Compound & Symmetry & Case & Method & Ionization energy [eV] \\
\hline
WSnS2Te2(110) slab & Imm2, orthorhombic & 5.4 Å thick & revPBE & 5.01 \\